Compound, Space group, System, Method, Result, measured
Ac2SnTe, I41/amd, -, DFT-r2SCAN, volumetric mass density 7.36 g cm⁻³; E_compound − E_competing phases -22 meV atom⁻¹; E_coh 4.55 eV per atom; D(EF) 0.12 per eV per atom, -
Ce₂NiGa₁₂, P4/nbm, -, DFT-r2SCAN, volumetric mass density 7.01 g cm⁻³; E_compound − E_competing phases -5 meV atom⁻¹; E_coh 3.56 eV per atom; D(EF) 0.30 per eV per atom, -
Ni₆Zn₅Al, C2/m, -, DFT-r2SCAN, volumetric mass density 8.43 g cm⁻³; E_compound − E_competing phases 1 meV atom⁻¹; E_coh 3.56 eV per atom; D(EF) 0.30 per eV per atom, -
Sc2Pt9Sb, P4/mmm, -, r²SCAN+rVV10, volumetric mass density 17.19 g cm⁻³; E_compound − E_competing phases 27 meV atom⁻¹; E_coh 6.34 eV per atom; D(EF) 0.48 per eV per atom, -
berndtite (stannic sulfide), P-3m1, -, r²SCAN+rVV10, volumetric mass density 4.39 g cm⁻³; E_compound − E_competing phases -86 meV atom⁻¹; E_coh 3.73 eV per atom, "density 4.5 g/cm³ (berndtite, synthetic), cohesive energy 3.49 eV per atom (heats of formation)"
pyrite-type MgSe₂, -, -, r²SCAN+rVV10, volumetric mass density 4.53 g cm⁻³; E_compound − E_competing phases -23 meV atom⁻¹; E_coh 3.40 eV per atom, -
Zn₇Be₈RhS₁₆, P1, -, DFT-r2SCAN, volumetric mass density 3.48 g cm⁻³; E_compound − E_competing phases 107 meV atom⁻¹; E_coh 3.88 eV per atom, -
GeAs4Te7, P-3m1, -, r²SCAN+rVV10, volumetric mass density 6.30 g cm⁻³; E_compound − E_competing phases 21 meV atom⁻¹; E_coh 2.82 eV per atom, -
Li₂ZnF₄, P4₁22, -, DFT-r2SCAN, volumetric mass density 3.59 g cm⁻³; E_compound − E_competing phases 7 meV atom⁻¹; E_coh 4.08 eV per atom, -
BaZr₆₃, Im-3m, treated as non-magnetic, DFT-r2SCAN, volumetric mass density 6.52 g cm⁻³; E_coh 5.48 eV per atom; D(EF) 1.72 per eV per atom, -
α-zirconium monosilicide, Pnma, -, r²SCAN+rVV10, volumetric mass density 5.64 g cm⁻³; E_compound − E_competing phases -104 meV atom⁻¹; E_coh 6.40 eV per atom; D(EF) 0.22 per eV per atom, "density 5.69 g/cm³ (B27, calculated from X-ray cell)"
Al4(P2S6)3, C2, -, r²SCAN+rVV10, volumetric mass density 2.53 g cm⁻³; E_compound − E_competing phases -15 meV atom⁻¹; E_coh 3.89 eV per atom, -